Simulation summary

formula	symmetry	case	functional	remark	result
InGaZnO4	P2/m	Hf on In's site next to interstitial F, with its cations ordered, on the In site with 6 O neighbours at a mean 2.19 Å, net spin 1 μB at charge +1 and 0 μB at charge 0, in a metastable form at charge 0	DD-r2SCAN + one-dimensional multiphonon theory with HSE06 coupling	from an extrapolated curve; other routes probably dominate; such values missed their lab check badly, and real capture can be far faster	direct multiphonon hole capture cross-section at room temperature, charge state 0 1.3e-17 cm²
sapphire (aluminum(III) oxide)	-	pair made of a Cl-for-O substitution and a F-for-O substitution, charge -1, spin 1/2, about C1 symmetry, nucleus: Al with 5 O at 1.83 to 2.23 Å, 2.44 Å from the atom with the most spin	DFT-HSE06	this charge is never the stable one	quadrupole coupling constant CQ(²⁷Al) -15.3 MHz; η 0.32; atomic spin population (Voronoi partitioning) 0.252 electrons; atomic s spin population ρs (PAW sphere) 0.084 electrons; p-orbital spin population in the atom's PAW sphere 0.065 electrons; d-orbital spin population in the atom's PAW sphere 0.013 electrons
one iron atom on free-standing monolayer 1H-WSe₂ with oxygen in place of one selenium of the upper face	-	adsorbed state for incidence from below	r2SCAN+rVV10	this method missed its lab check	height relative to the layer mid-plane (negative below) -2.61 Å
monoclinic HfO2	P21/c	C on O's site next to Nb on Hf's site, charge -1, on the O site with 4 Hf at 2.14 to 2.25 Å, atom: C with 1 Nb at 1.92 Å and 3 Hf at 2.20 to 2.25 Å, part of the defect	DFT-r2SCAN	-	ground-state Bader charge of C -1.62 e
Cl on O's site in amorphous In-Zn oxide (In:Zn = 1:5)	-	-	DD-PBE0	a learned potential made the glass; not checked against measurements; a lower hop is often missed; one hop doesn't show how mobile it is; the sites that gave a value needn't be typical	σ_site of the lowest single-jump barrier for Cl migration, charge +1 0.79 eV
amorphous In-Zn oxide (In:Zn = 1:2)	-	Zn atom (neighbours O at 1.83, 1.88 and 1.99 Å; nearest metal Zn at 2.88 Å; 2.19 Å from the defect) at an O vacancy (charge +2; the missing O was bonded to 2 In and 1 Zn; nearest metals In at 2.1 Å, Zn at 2.2 Å, In at 2.3 Å, Zn at 2.6 Å and Zn at 3.2 Å)	r2SCAN ΔSCF	not checked against measurements; a learned potential made the glass; without the cell's charged background, about 0.2 eV higher per unit of positive charge	EB(Zn 2p) − ⟨EB(Zn 2p, defect-free film)⟩ 1.03 eV
cobalt monosilicide (CoSi)	P2₁3, no. 198	free-standing 1.1 nm thick (100) film, ordered adsorption of 5.2 Cl atoms per nm² on the upper surface of a film 20 atomic layers thick, both surfaces ending in Co/Si and cut 0.87 Å above the next Co/Si layer, current flow at 300 K along the in-plane <100> direction that conducts better	RPBE on rescaled r2SCAN geometries	not checked against measurements; functionals differ widely on its moments	ballistic Landauer conductance per width 3.69 G₀/nm; ballistic conductance per unit cross-sectional area 0.257 ×10¹⁵ S/m²; (G_bal/A)/(G_bal/A)_bulk 3.41; (σ/τ)/(σ/τ)_bulk at equal constant τ 2.67; percentage of ballistic conductance carried by majority-spin electrons 50 %; ballistic conductance ratio G/G_clean (same crystallographic direction) 0.884
dissociation of adsorbed Ni(PF₃)₄ into adsorbed Ni(PF₃)₃ and PF₃ on the Ni/Si-terminated NiSi(111) surface bearing 2.6 H atoms per nm²	-	1.54 nm² surface supercell	optB88-vdW//rev-vdW-DF2	the same calculation in rev-vdW-DF2 missed its lab check on clean surfaces' barriers; the clean surface was searched harder than the layer	ETS(covered) − ETS(clean), both relative to the gas phase 0.23 eV
amorphous ternary oxide containing indium and gallium in a mole ratio of 1 to 5	-	Ga atom (bonded to 3 O and 1 H; to 4 O without the defect; 1.79 Å from the defect) at an O vacancy holding two H (charge +2; as one H on metal and a hydroxyl; the missing O was bonded to 1 In and 2 Ga; nearest metals Ga at 1.8 Å, Ga at 1.9 Å, In at 2.5 Å, Ga at 3.2 Å and Ga at 3.6 Å)	DFT-r2SCAN	not checked against measurements; a learned potential made the glass; without the cell's charged background, about 0.2 eV higher per unit of positive charge; with the core hole its sign may differ	initial-state contribution to the Ga 1s binding energy shift from the average over Ga atoms in the defect-free film 0.54 eV; initial-state Ga 1s core-level binding energy shift relative to the same atom in the defect-free structure 1.03 eV
α-quartz SiO₂(0001) slab with 9.7 F per nm² and 5.6 adsorbed HF per nm²	-	surface unit cell of 1.44 nm²	r2SCAN+rVV10	a rebuilt layer, which a real surface needn't reach	change in the vacuum level from the unmodified surface, with potentials aligned deep in the slab 0.29 eV
interstitial F in amorphous In-Ga-Zn oxide (In:Ga:Zn = 2:1:1)	-	at a site where it rests at charge -1 as a fluoride ion, with F bonded to In at 2.14 Å, Zn at 2.26 Å, Ga at 2.30 Å, Fermi level at the conduction band minimum, against ½F2	DD-PBE0	a learned potential made the glass; not checked against measurements; one site in one model; includes a lasting rearrangement of the glass	defect formation energy, q = -1 -3.42 eV
interstitial oxygen close to the interface of m-HfO₂(001) with amorphous SiO₂	-	z = 0.1 Å into a-SiO₂ (z = 0 at interface 2), nearest bonded atoms 2 Si at q = 0 and 2 Si at q = -2	TASK	one site in one model; includes a wider rearrangement of the stack; the defect moves or rebonds away from this site; its depth differs with its charge; the same calculation in HSE06 missed its lab check	defect level (0/-2) measured from the valence band edge of monoclinic HfO₂ 0.31 eV
amorphous In-Ga oxide (In:Ga = 1:1)	-	Ga atom (bonded to 4 O; 3.63 Å from the defect) at an O vacancy holding one H (charge +1; as H on metal; the missing O was bonded to 3 In and 1 Ga; nearest metals Ga at 1.9 Å, In at 2.3 Å, In at 2.6 Å, In at 2.7 Å and Ga at 3.6 Å)	DFT-r2SCAN	not checked against measurements; a learned potential made the glass; without the cell's charged background, about 0.2 eV higher per unit of positive charge; with the core hole its sign may differ	initial-state contribution to the Ga 1s binding energy shift from the average over Ga atoms in the defect-free film 0.56 eV; initial-state Ga 1s core-level binding energy shift relative to the same atom in the defect-free structure 0.10 eV
stibnite diantimony trisulfide	Pnma, no. 62	Na at an interstitial site, using elemental reference phases for the atomic chemical potentials	rev-vdW-DF2 with HSE06 band edges	a lower state may be missing; not checked against measurements	E_form (EF at midgap) -0.96 eV; most stable charge state with the Fermi level at midgap 1 e
gas-phase ion-pair formation e⁻ + Ti(MeCp)H3 → TiH3⁺ (rearranged) + MeCp⁻ + e⁻	-	-	CCSD(T)//ωB97X-D3(BJ)	not checked against measurements; some of this molecule's thresholds have a large triples correction	thermodynamic threshold (T = 0 K) 9.87 eV
adlayer of Al(CH₃) on Al/Cu-terminated θ-CuAl₂(101)	-	1.41 nm² surface supercell	optB88-vdW//rev-vdW-DF2	not checked against measurements; at best metastable in rev-vdW-DF2	E_f per adsorbate at 11.4 nm⁻² (average, referenced to Al(s), CH₄(g) and H₂(g)) 0.54 eV